DFT (LDA) predicts that a nanosheet of GeScSbTe4 (remark: doubtful) has an ionisation energy of 6.02 eV.
HSE06@PBE predicts that a nanosheet of HfSeO (remark: doubtful) has an ionisation energy of 3.90 eV.